Calculated properties

vdW-DF3-opt2 run on HfLa2MgO6 (R-3, rhombohedral) finished: calculated lowest direct band-gap energy E_dir = 4.665 eV
HSE run on ZnBeGe2N4 (Ama2, orthorhombic) finished: calculated band gap = 3.10 eV